According to r2SCAN, Zr on the Hf site paired with H in an interstitial position in baddeleyite-type hafnia (total magnetic moment 1 μB for q = 0 and 0 μB for q = -1, metastable configuration at q = 0) (remark: one charge is never the lowest (negative U); such barriers missed their lab check, and real ones can be far lower) has an electron capture barrier Eb (classical, CCD, initial charge state q = 0) of 0.10 eV and a Marcus barrier for electron capture in charge state 0 of 0.14 eV.